| compound | space group | system | method | remark | result |
|---|---|---|---|---|---|
| ScRhNiSn | No. 216 | - | PET-OMat-S (machine-learned potential) | - | bulk modulus 139 GPa |
| zircon-type gadolinium orthovanadate | - | +1% uniaxial strain parallel to [110] | DFT-r2SCAN | doubtful | harmonic mean of the directional hole effective masses 7.437 m_e |